DFT results

When CH2OH_ads → HCHO_ads + H_ads on silicon-terminated tetragonal WSi2(112) is calculated with r²SCAN+rVV10//rev-vdW-DF2 (remark: not checked against measurements), the reaction energy (each species adsorbed separately) is -0.78 eV.
When the gas-phase dissociation InMe2F⁻ → InMeF + CH3⁻ is calculated with ωB97M-V//ωB97X-D3(BJ) (remark: not checked against measurements), the dissociation energy at 0 K is 3.27 eV.
We ran r²SCAN+rVV10 on BuSH adsorbed on bare monoclinic WO3(001) (associative (non-dissociative) adsorption at 0.92 nm⁻²) (remark: not checked against measurements) and found that its adsorption energy (negative if bound) is -1.25 eV.
We ran r²SCAN-D4//PBE0-D3(BJ) on the gas-phase reaction [Li(OiPr)]2 → 2 Li(OiPr) (remark: not checked against measurements) and found that its dissociation enthalpy at 298 K is 236.7 kJ/mol.